Calculated properties

r2SCAN+SOC gives FeTa5 [P4/mmm] a density of states within about 0.2 eV of the Fermi level of 0.872 states/eV per atom, a largest spin moment on one atom of 1.734 μB and a largest orbital moment on one atom, in size of 0.063 μB. DFT (PBEsol) gives AgRuCo [I4mm] a density of states within about 0.2 eV of the Fermi level of 1.136 states/eV per atom, a mean Fermi velocity of 2.801 10⁵ m/s, a spin polarisation near the Fermi level of -5.63 %, a shear modulus (Hill average) of 94.06 GPa, a Young's modulus (Hill average) of 244.2 GPa and an elastic constant C11 of 387.1 GPa. hybrid DFT (HSE06) gives Ta2NbAsP2 [Amm2] a density of states within about 0.2 eV of the Fermi level of 0.132 states/eV per atom. WC predicts that Ta2CuAl5 [P4/mmm] (on the lattice of Mo2CuAl5) has a density of states within about 0.2 eV of the Fermi level of 0.556 states/eV per atom. DFT (LDA) predicts that Ti2NbZn [Fm-3m] has a density of states within about 0.2 eV of the Fermi level of 0.986 states/eV per atom and a mean Fermi velocity of 2.927 10⁵ m/s. WC predicts that Heusler InCu2Zr has a density of states within about 0.2 eV of the Fermi level of 0.329 states/eV per atom and a mean Fermi velocity of 6.919 10⁵ m/s. hybrid DFT (HSE06) predicts that Ti5Ir [Cmmm] has a density of states within about 0.2 eV of the Fermi level of 0.934 states/eV per atom. sX-LDA gives Ga2AgZr [P4/mmm] (-1.5% isotropic strain within the (001) plane) a density of states within about 0.2 eV of the Fermi level of 0.285 states/eV per atom and a mean Fermi velocity of 7.510 10⁵ m/s.